First-principles data

Within DFT (PBEsol), a (100)-oriented surface of monoclinic Co2Pd2Ni5 (space group C2/m) (10.2 Å slab) is found to have a surface energy of 2.94 J/m².
A (110)-oriented surface of orthorhombic Sr2OTe (space group Cmcm) (16.2 Å slab) was studied in HSE06 hybrid DFT, where its surface energy equals 0.63 J/m².
A (100)-oriented surface of orthorhombic Ca2Ir2Ni (space group Immm) (4.3 Å slab) was studied in r2SCAN meta-GGA, where its surface energy equals 1.35 J/m².
Within r2SCAN meta-GGA, a (100)-oriented surface of tetragonal CaPt2AlGe (space group P4/nmm) (6.1 Å slab) is found to have a surface energy of 1.12 J/m².
Within r2SCAN+SOC, the (010) surface of Mg2Cd3Se2Te3 (space group Cm) (4.5 Å film) (remark: doubtful: it includes the strain energy of another functional's geometry) is found to have a surface energy of 0.30 J/m².
A (001)-oriented surface of orthorhombic SrMgSn (space group Pnma) (13.1 Å slab) was studied in PBEsol+D3(BJ) (remark: doubtful: it includes the strain energy of another functional's geometry), where its surface energy equals 1.13 J/m².
Within HSE06 hybrid DFT, a (100)-oriented surface of tetragonal Ta6CrRu (space group I4/mmm) (4.5 Å slab) (remark: doubtful: it includes the strain energy of another functional's geometry) is found to have a surface energy of 2.96 J/m².
A (100)-oriented surface of orthorhombic HfTi2N (space group Cmmm) (11.4 Å slab) was studied in r2SCAN+SOC, where its surface energy equals 2.06 J/m².
Within HSE03, a (11-20)-oriented surface of rhombohedral Y3N2 (space group R-3m) (6.9 Å slab) (remark: doubtful: it includes the strain energy of another functional's geometry) is found to have a surface energy of 1.33 J/m².
The (101) surface of Ca3Pd2 (space group P4/mbm) (14.5 Å film) was studied in HSE06 hybrid DFT (remark: doubtful: it includes the strain energy of another functional's geometry), where its surface energy equals 0.83 J/m².
Within PET-OMAD-S (machine-learned potential), the (001) surface of Y2PtSi (space group P21/m) (21.9 Å film) is found to have a surface energy of 1.27 J/m².
The (11-20) surface of Sc2SbS (space group R3m) (7.4 Å film) was studied in PET-OMAD-S (machine-learned potential), where its surface energy equals 1.12 J/m².
A (110)-oriented surface of CsCl-type ThSe (10.2 Å slab) was studied in PET-MAD-S 1.6 (machine-learned potential), where its surface energy equals 0.78 J/m².
The (11-20) surface of LaScNi2Si2 (space group P-3m1) (8.2 Å film) was studied in HSE06 hybrid DFT (remark: doubtful: it includes the strain energy of another functional's geometry), where its surface energy equals 1.61 J/m².
The (110) surface of SiS2 (space group Pna21) (13.9 Å film) was studied in DFT-LDA (remark: doubtful: it includes the strain energy of another functional's geometry), where its surface energy equals 0.64 J/m².
A (11-20)-oriented surface of rhombohedral CdAl4As4Se (space group R3m) (8.1 Å slab) was studied in r2SCAN meta-GGA, where its surface energy equals 0.71 J/m².
Within r2SCAN meta-GGA, a (100)-oriented surface of orthorhombic TaPd2 (space group Immm) (5.7 Å slab) is found to have a surface energy of 2.40 J/m².
A (010)-oriented surface of monoclinic Ti3VC2N2 (space group Cm) (7.4 Å slab) was studied in r2SCAN meta-GGA, where its surface energy equals 3.18 J/m².
Within MACE-MPA-0 (machine-learned potential), the (10-10) surface of YbZnSn (space group P63mc) (8.0 Å film) is found to have a surface energy of 1.10 J/m².
Within HSE06 hybrid DFT, the (11-20) surface of InGa4P2Sb3 (space group R3m) (4.2 Å film) (remark: doubtful: it includes the strain energy of another functional's geometry) is found to have a surface energy of 0.42 J/m².
Within HSE06 hybrid DFT, a (101)-oriented surface of tetragonal TiNbGe (space group P4/nmm) (9.7 Å slab) (remark: doubtful: it includes the strain energy of another functional's geometry) is found to have a surface energy of 2.61 J/m².
A (001)-oriented surface of triclinic Ba2Se3 (space group P-1) (13.0 Å slab) was studied in GAM, where its surface energy equals 0.16 J/m².
Within rMS-RPBEl, the (001) surface of PdPS (space group P213) (11.6 Å film) (remark: doubtful: it includes the strain energy of another functional's geometry) is found to have a surface energy of 0.19 J/m².
Within r2SCAN meta-GGA, a (100)-oriented surface of tetragonal Mg2CdZnO4 (space group I-42m) (9.4 Å slab) is found to have a surface energy of 2.57 J/m².